DFT results

formula	system	functional	shortest O_ads–Sb_surf bond distance [Å]	shortest O_ads–Ga_surf bond distance [Å]
atomic oxygen on the bare GaSb(110) surface	coverage of 0.63 nm⁻²	r2SCAN+rVV10	1.98	1.79